{"formula": "H-covered Si(111)", "case": "reaction BH3(g) + H* → BH2* + H2(g) (exchange with a surface group; the two bonds swap partners) at a surface Si atom, periodic surface cell, 1.15 nm²", "xc": "RPBE//r2SCAN+rVV10", "remark": "not checked against measurements; a higher saddle may lie on the way; no saddle was found", "activation barrier (from the adsorbed state) [eV]": 0.59}
{"formula": "α-cristobalite SiO₂ cut along the (101) plane and hydroxylated to 4.9 Q³ Si–OH groups per nm²", "case": "etch step (*O)3SiF + CHF3(g) → (*O)2SiF2 + *OCHF2 (CHF3 breaking the Si-O back bond), supercell cross-section 1.63 nm²", "xc": "rev-vdW-DF2//r2SCAN+rVV10", "remark": "r2SCAN+rVV10 missed its lab check on barriers", "activation barrier (from the adsorbed state) [eV]": 2.73, "transition-state energy (relative to the separated reactants) [eV]": 2.41, "reverse barrier [eV]": 1.92, "overall barrier (largest rise from any state to a later one) [eV]": 2.73}
{"formula": "β-Si₃N₄(0001) terminated with 6.0 NH₂ and 6.0 NH groups per nm²", "case": "reaction N-H* + SiCl4 → N-SiCl3* + HCl (first ligand exchange), periodic surface cell, 1.50 nm²", "xc": "ωB97M-V//r2SCAN+rVV10", "remark": "r2SCAN+rVV10 missed its lab check on barriers; a lower path may exist", "activation barrier (from the adsorbed state) [eV]": 0.16, "transition-state energy (relative to the separated reactants) [eV]": -0.28, "reverse barrier (from an intermediate) [eV]": 0.17, "overall barrier (largest rise from any state to a later one, desorption included) [eV]": 0.22}
{"formula": "hydrogen-passivated silicon (110) surface outside the reaction site", "case": "reaction Br* + H* → HBr(g) (recombinative desorption) at two bonded surface atoms (Ge-Br and Ge-H), periodic surface cell, 1.25 nm²", "xc": "HSE06-D3(BJ)//r2SCAN+rVV10 with a ωB97M-V cluster correction", "remark": "r2SCAN+rVV10 missed its lab check on barriers", "activation barrier [eV]": 2.18, "reverse barrier (from the adsorbed products) [eV]": 0.13, "overall barrier (largest rise from any state to a later one, desorption included) [eV]": 2.44}